Simulation summary

[r2SCAN+rVV10] TiN(100) (clean surface), reaction Mo(PhEt)2 → Mo(PhEt)* + PhEt* (Mo(PhEt)2 = bis(ethylbenzene)molybdenum) at a full inhibitor layer of acetic acid (bound by AcOH → C2H3O2* + ½ H2; 5.6 per nm²), less one molecule per cell,, supercell area of 1.78 nm² (remark: not checked against measurements; a spectator ligand has slipped on or left its metal; from a constrained structure, not a true saddle): apparent activation energy relative to the separated reactants = 1.78 eV, Ea from the adsorbed state = 2.86 eV, inhibitor-induced shift in transition-state energy (inhibited minus uninhibited surface, each at its best site) = 1.81 eV
[scalar-relativistic r2SCAN] neutral As atom interacting with a neutral Se atom in vacuum, state: lowest found, energy reference: free atoms (remark: not checked against measurements): interaction energy at a separation of 0.6 Å = 1013.4 eV, interaction energy at a separation of 0.7 Å = 567.5 eV, interaction energy at a separation of 0.8 Å = 325.5 eV, interaction energy at a separation of 0.9 Å = 196.9 eV, interaction energy at a separation of 1 Å = 124.1 eV, interaction energy at a separation of 1.1 Å = 79.79 eV
[ωB97X-D3(BJ)] gaseous TiCl4(PMe3)⁻, doublet, anion of: tetrachloro(trimethylphosphine)titanium: stockholder (Hirshfeld) charge on Ti = 0.20 e, least positive Hirshfeld partial charge among the chlorine atoms = -0.37 e, Hirshfeld charge of the most positive chlorine atom = -0.30 e, Hirshfeld charge on the trimethylphosphine ligand = 0.07 e, Hirshfeld ρs(Ti) = 0.89, Hirshfeld spin population on each Cl atom = 0.03
[transition-state theory on rev-vdW-DF2//r2SCAN+rVV10 (no better than guessing on published processes)] amorphous Si₃N₄ with 4.3 NH₂/nm² and 4.3 NH/nm² vs amorphous SiO₂ with 4.1 OH/nm², initial uptake of HfCl4 after the inhibitor butanal (100 Pa; a full layer wherever it stays), 10 Pa precursor partial pressure (remark: this method missed its lab check on sticking probabilities; first steps on ideal surfaces, not a film's selectivity; one patch of a glass that a learned potential made; the slab has a lower form; this approach missed its lab check on selectivity): log10 of the uptake selectivity for Si₃N₄ over SiO₂ (ratio of rates) at 150 °C = 0.1, log10 of the uptake selectivity for Si₃N₄ over SiO₂ (ratio of rates) at 250 °C = 0.4, log10 of the uptake selectivity for Si₃N₄ over SiO₂ (ratio of rates) at 350 °C = 1.0
[rev-vdW-DF2] c-CCHCH(O)CHCHCH/Rh(211) (remark: this method missed its lab check): E_form (ref. H₂O(g), CH₄(g), H₂(g)) = 5.93 eV
[DFT (PBEsol)] oxygen-deficient tetragonal ZrO₂ (P42/nmc), 1.56% of O sites vacant with no charge compensation, relaxed lattice, Zr₃₂O₆₃ simulation cell (remark: the same calculation in r2SCAN+rVV10 missed its lab check): relative energy with respect to the ferroelectric Pca2_1 phase = 24.2 meV per formula unit
[DFT-LDA] In:HfO₂ in the antipolar Pbca phase, 6.25 cation% In, with compensating V_O on 1.56% of O sites, fully relaxed, single Hf₃₀In₂O₆₃ SQS (remark: not checked against measurements): computed band gap (counting any defect levels) = 3.7 eV
[DLPNO-CCSD(T)/CBS//B3LYP-D4 plus ωB97M-V/SMD solvation with no outer waters] the aqueous equilibrium [SnF(H2O)5]³⁺ + F⁻ ⇌ [SnF2(H2O)4]²⁺ + H2O (remark: the same calculation in ωB97M-V/SMD missed its lab check; the method's mean absolute error on like measurements is 9.5 log units): log₁₀ K_bind (25 °C) = 31.3
[r2SCAN+rVV10] a free-standing (011) film of 8 cation layers cut from polar orthorhombic (Pca21) HfO2, polar axis c, with 1 NH3 taken up on each face per 37 Å² cell (remark: not checked against measurements; it may have no barrier to the lower form; only metastable): separation of cation layers 1 and 2 (layer 1 at the face with positive polarization charge) = 1.439 angstrom, separation of cation layers 2 and 3 (layer 1 at the face with positive polarization charge) = 1.971 angstrom, separation of cation layers 3 and 4 (layer 1 at the face with positive polarization charge) = 1.719 angstrom, separation of cation layers 4 and 5 (layer 1 at the face with positive polarization charge) = 1.868 angstrom, separation of cation layers 5 and 6 (layer 1 at the face with positive polarization charge) = 1.699 angstrom, separation of cation layers 6 and 7 (layer 1 at the face with positive polarization charge) = 1.904 angstrom
[r2SCAN meta-GGA] low-density amorphous structure of InGaZnO₄ at 5.53 grams per cubic centimetre, Ga atom (bonded to 4 O; 3.13 Å from the defect) at an O vacancy holding two H (charge 0; as two H on metals; the missing O was bonded to 3 In and 1 Ga; nearest metals Ga at 1.9 Å, In at 2.3 Å, In at 2.4 Å, In at 2.8 Å and In at 3.6 Å) (remark: such values missed their lab check; a learned potential made the glass; includes a lasting rearrangement of the glass): ⁷¹Ga quadrupole coupling C_Q (eQV_zz/h) = -14.2 MHz, quadrupolar asymmetry parameter ηQ = 0.72
[r2SCAN meta-GGA] B1-phase Al₀.₈₃Sc₀.₁₇N with Y occupying 2.08% of cation sites, fully relaxed, single Al₃₉Sc₈YN₄₈ SQS (remark: the same calculation in r2SCAN+rVV10 missed its lab check): energy above the wurtzite phase = 266.8 meV per formula unit
[HSE06 hybrid DFT] beta-Si3N4 [P63/m], Zr on Si's site, net spin 0 μB at charge 0 and 1 μB at charge -1 (remark: such values missed their lab check): spectral width of the emission at T = 0 K (h⁺ capture, initial q = -1) = 0.56 eV
[transition-state theory on optB88-vdW//r2SCAN+rVV10] SiOCH, modeled as methylated amorphous SiO₂ with 2.8 Si-CH₃ and 1.4 OH per nm², Si2Cl6 adsorbed on a full inhibitor layer of (dimethylamino)trimethylsilane (bound by SiMe3(NMe2) + H* → SiC3H9* + C2H7N; 0.7 per nm²), lateral cell area 1.45 nm², under 10 Pa of gas (remark: not checked against measurements; one patch of a glass that a learned potential made; the slab may have a lower form; with estimated vibrations): log10 θeq of the intact molecule at 400 °C, neglecting reactions = -8.5
[LC-ωPBE-D3(BJ)/SMD//B3LYP-D4] aqueous cleavage of the Si-O bond of Si(OH)-O at a corner of the cube Si8O12, whose other corners bear H (a cluster model of SiO2) by water, associative mechanism, in pure water, 3 extra water molecules treated explicitly (remark: this method missed its lab check): ΔG‡ at 25 °C (maximum rise in G from the reactants or any prior minimum) = 96.0 kJ/mol, log10(k_Eyring/s⁻¹) per bond at 25 °C in pure water = -4.0
[RPBE on rescaled r2SCAN geometries] tungsten disilicide [I4/mmm], cleavage along the (112) plane, C11b crystal, decohesion between two silicon planes initially 0.67 Å apart (remark: not checked against measurements): ideal work of separation to form two surfaces relaxed with (1×1) periodicity = 4.44 J m-2, unrelaxed work of separation (both surfaces combined) = 5.18 J m-2, σ_max of the rigid traction–separation curve (estimated at the r²SCAN peak position) = 41.3 GPa
[HSE06 on r2SCAN geometries] amorphous InGaZnO_x (In/Ga/Zn molar ratio 2/3/1), Ga atom (neighbours O at 1.87, 1.89 and 1.91 Å; nearest metal Ga at 3.12 Å; 1.83 Å from the defect) with the most spin in its sphere at an O vacancy (charge +1; the missing O was bonded to 2 In and 2 Ga; nearest metals Ga at 1.8 Å, Ga at 2.1 Å, In at 2.2 Å, In at 2.5 Å and Zn at 3.3 Å) (remark: a learned potential made the glass; this form is never the stable one in HSE06): s-orbital spin population in the atom's PAW sphere = 0.117 electrons, p-electron spin moment of the atom within its PAW sphere = 0.086 electrons, on-site d spin population (PAW sphere) = 0.006 electrons
[LAK on r2SCAN geometries] amorphous indium gallium oxide with an atomic In:Ga ratio of 1:2, Ga atom (bonded to 5 O; 2.41 Å from the defect) at interstitial H (charge +1; as a hydroxyl; nearest metals Ga at 2.4 Å, Ga at 2.5 Å, In at 2.6 Å, In at 2.9 Å and In at 3.1 Å) (remark: such values missed their lab check; a learned potential made the glass): ⁷¹Ga quadrupole coupling C_Q (eQV_zz/h) = 9.7 MHz
[r2SCAN meta-GGA] substitutional Cu on the Ir site at the Σ3 (112)[1-10] symmetric tilt grain boundary of CsCl-type IrAl, substituted for the most compressed Ir atom, one solute atom per 0.88 nm² of grain boundary (remark: not checked against measurements): E_seg vs. substitutional solute in bulk IrAl (E_seg < 0: segregation favored) = 0.03 eV
[B3LYP-D4/C-PCM with no outer waters] aqueous [Fe(C4H5NO4)(H2O)3]⁺, octahedral, sextet, ligand bound by 1 amine N and 2 carboxyl O; ligand, in any protonation state: L-aspartate: distance from the most positive H to its bonded O atom = 0.973 angstrom, zero-point energy correction = 461.9 kJ/mol, coordination number of the Fe center = 6
[r2SCAN+rVV10] SF₄ on the bare (010) surface of orthorhombic NiSi (Pnma, b the shortest lattice parameter), coverage 0.89 per nm², reacted: split into SF2 (on Ni) and 2 × F (on Si), 2 S-F bonds opened (remark: not checked against measurements; the thin slab distorts; the surface is metastable, as it has a lower form; other products may be lower): reactive adsorption energy relative to the gas-phase molecule (negative = exothermic) = -5.68 eV
[RPBE//rev-vdW-DF2] CHCHCCH adsorbed on the Cu(111) surface (remark: the same calculation in rev-vdW-DF2 missed its lab check): formation energy ΔEf with respect to gaseous CH₄ and H₂ = 7.64 eV
[optB88-vdW//rev-vdW-DF2] cyclo[CH₂CH₂CH₂CH₂CH]* to cyclo[CH₂CH₂CH₂CHCH]* + H* over Ru/Si-terminated CsCl-type RuSi(110) (remark: not checked against measurements): ΔrE for separately adsorbed species = 0.01 eV
[r2SCAN meta-GGA] amorphous InGaZnO_x (In/Ga/Zn molar ratio 1/2/1), Ga atom (bonded to 5 O at 1.87 to 2.17 Å), quenched structure 1, no defects (remark: such values missed their lab check; a learned potential made the glass): ⁷¹Ga quadrupole coupling C_Q (eQV_zz/h) = 6.5 MHz, quadrupolar asymmetry parameter ηQ = 0.57
[rev-vdW-DF2] adlayer of tmm on Al/Ru-terminated RuAl(110), 1.01 nm² cell, tmm: trimethylenemethane (remark: not checked against measurements): integral formation energy per adsorbate at 1.0 nm⁻², CH₄(g)/H₂(g) references = 2.73 eV, integral formation energy per adsorbate at 2.0 nm⁻², CH₄(g)/H₂(g) references = 2.80 eV, integral formation energy per adsorbate at 3.0 nm⁻², CH₄(g)/H₂(g) references = 2.95 eV, integral formation energy per adsorbate at 3.9 nm⁻², CH₄(g)/H₂(g) references = 3.32 eV
[PBE0-D3(BJ)//ωB97X-D3(BJ)] gas-phase TaF₅···SiH₂I₂ adduct formed prior to ligand exchange to TaF₄I and SiH₂FI, spin-zero state (remark: not checked against measurements): enthalpy change from the free reactants at 298 K = -24.4 kJ/mol
[HSE06 on r2SCAN geometries] amorphous In-Ga-Zn oxide (In:Ga:Zn = 5:1:3), Ga atom (bonded to 4 O; 2.61 Å from the defect) at interstitial H (charge +1; as a hydroxyl; nearest metals In at 2.3 Å, In at 2.5 Å, In at 2.6 Å, Ga at 2.6 Å and In at 3.2 Å) (remark: such values missed their lab check; a learned potential made the glass): ⁷¹Ga quadrupole coupling C_Q (eQV_zz/h) = 14.8 MHz
[r2SCAN+rVV10//rev-vdW-DF2] the reaction SiFCH3* → SiCH3* + F* on Ni-terminated δ-Ni2Si(100) (axes b < a < c) (remark: not checked against measurements): ΔrE for separately adsorbed species = 0.42 eV
[ωB97M-V/C-PCM//B3LYP-D4] the aqueous cleavage of the Ge-H bond of Ge(GeH3)2F-H (a cluster model of germanium) by water, 3 further explicit waters, in pure water, associative path (remark: this method missed its lab check; ωB97M-V's barriers for Ge and SiGe are far above those from measured etch rates): ΔG‡ at 25 °C (maximum rise in G from the reactants or any prior minimum) = 148.2 kJ/mol, log10(k_Eyring/s⁻¹) per bond at 25 °C in pure water = -13.2
[ωB97X-D3(BJ)] gaseous SnMe3(NH2)⁻, doublet, anion of: amidotrimethyltin (remark: the ion is at best metastable): shortest center-to-ligand Sn-C distance = 2.183 angstrom, longest center-to-ligand Sn–C distance = 2.270 angstrom, d(Sn–N) = 2.214 angstrom, smallest C–Sn–C valence angle = 96 °, widest C–Sn–C angle = 102 °, narrowest C–Sn–N angle = 94 °
[r2SCAN+rVV10] Si₂H₆ on Si₀.₅Ge₀.₅(100)-(2×1):Cl, one Cl on every dimer atom, molecular adsorption, coverage 0.82 nm⁻² (remark: one random arrangement of the alloy; at best metastable, as a reacted form is lower in r2SCAN+rVV10): min. nonbonded d(Si···Cl), Si in adsorbate, Cl in surface = 3.67 angstrom, maximum change in Si–Si bond length upon adsorption = 0.005 angstrom, maximum change in Si–H bond length upon adsorption = 0.002 angstrom
[HSE06-D3(BJ)//r2SCAN+rVV10] clean Ge-terminated Si(001)-(2×1), reaction C (second layer) + Ge (top layer) → C (top layer) + Ge (second layer) (direct exchange between the top two layers; the two bonded atoms swap places directly, with no adatom or vacancy to help), surface supercell of 2.36 nm² (remark: not checked against measurements): reaction energy = 0.13 eV
[scalar-relativistic r2SCAN] neutral Cs atom interacting with a neutral Au atom in vacuum, state: lowest found, energy reference: free atoms (remark: not checked against measurements): interaction energy at a separation of 0.4 Å = 9107.1 eV, interaction energy at a separation of 0.45 Å = 6375.0 eV, interaction energy at a separation of 0.5 Å = 4620.1 eV, interaction energy at a separation of 0.6 Å = 2581.9 eV, interaction energy at a separation of 0.7 Å = 1495.0 eV, interaction energy at a separation of 0.8 Å = 905.4 eV